Calculated properties

- MgAl2GeO6 (C2/c), (110) facet, film 12.5 angstroms in thickness: HISS CBM depth below vacuum 3.65 eV
- CuSbSnS4 (Imma), neutral H interstitial defect (H(i)), 28-atom supercell, elemental reference states: DFT-r2SCAN formation energy 0.48 eV
- intermetallic TaRuCoGa (F-43m), (110) facet, film 4.3 angstroms in thickness: DFT-PBEsol γ_surf 2.18 J/m^2
- hcp Al (P63/mmc): DFT-r2SCAN cell parameter a 2.825 Å, lattice parameter c 4.640 Å, mass density 2.795 g/cm^3, mean nearest-neighbour distance 2.825 Å, minimum nearest-neighbour distance 2.825 Å; vs measured: Al (phase not stated): density = 2.7 g/cm³ (293 K, cubic)